Simulation summary

compound, space group, case, experiment, method, remark, result
Ca2TiMnO6, P4/mmm, -, -, LDA, not the ground state, net magnetization 0.3 Bohr magnetons per atom
PbSi3C2Ge2, Cmm2, "-3% uniaxial strain along [001], other dimensions held", -, LAK, -, density of states within about 0.2 eV of the Fermi energy 0.242 states/eV per atom
α-NiS, P6_3/mmc, on the lattice of NiAs, "unstrained NiS (nickel arsenide structure, P63/mmc): ordered moment 1.7 μB (for Ni, low-temperature antiferromagnetic phase)", PBE, -, density of states within about 0.2 eV of the Fermi energy 0.833 states/eV per atom; average electron speed at the Fermi level 3.195 10⁵ m/s; largest single-site spin moment (m_max) 0.000 Bohr magnetons; unscreened plasma energy averaged over polarisation directions 4.781 eV; basal-plane Drude plasma energy ħω_p 4.199 eV; unscreened plasma frequency along c 5.771 eV
vacancy-ordered double perovskite Cs2PbCl6, Fm-3m, "+2.25% uniaxial strain along [111], other dimensions held", -, HSE06@PBE, -, theoretical bandgap energy 2.6 eV
Co2PtPd, Cmmm, +1% uniaxial strain along [001], -, PBE, -, lattice constant a 5.363 Å; lattice constant b 7.411 Å; c-axis lattice parameter 2.707 Å; theoretical density 12.95 g/cm^3; average distance from each atom to its closest neighbor 2.657 Å; shortest Pt nearest-neighbour distance 2.657 Å
KLaTi2O6, Amm2, -2% biaxial strain in the (001) plane, -, PBEsol+U, -, "strain-induced change in total energy 12.37 meV/atom; average in-plane normal stress (+ tensile, − compressive) -8.252 GPa"
Ba2Si, Fm-3m, -, -, r2SCAN+D3(BJ), -, Poisson's ratio (Voigt–Reuss–Hill average) 0.280; v_L (polycrystal) 3.160 km/s; polycrystalline transverse sound velocity 1.746 km/s; Θ_D (elastic) 166.2 K
V2SeS, Pmmn, "+1.6% biaxial strain in the (010) plane, other dimensions held", -, PBE, -, density of states within about 0.2 eV of the Fermi energy 0.898 states/eV per atom